First-principles data

monolayer GaSe-type AlTe on a polar monolayer of α-In2Se3-type In2S3, 1×1 on 1×1 cells, the polar layer strained to fit, the polar layer's dipole away from GaSe-type AlTe, which lies on its sixfold side
functional: rev-vdW-DF2
remark: not checked against measurements; rough, as the gap is nearly or fully closed
electrostatic potential step (vacuum above minus below): -0.493 V

monolayer H-MoTe2 on a polar monolayer of CuBiP2S6, √3×√3 on 1×1 cells, rotated by 30°, the polar layer strained to fit, the polar layer's dipole away from H-MoTe2, which lies on its side without the Cu
functional: optB86b-vdW
remark: not checked against measurements
electrostatic potential step (vacuum above minus below): -0.231 V

HfSe2 monolayer on a polar single-layer CuBiP2Se6 substrate, √3×√3 on 1×1, 30° twist, polar layer lattice-matched by strain, its polarization P directed away from HfSe2, contact at its Cu-free surface
functional: optB86b-vdW
remark: not checked against measurements
electrostatic potential step (vacuum above minus below): -0.424 V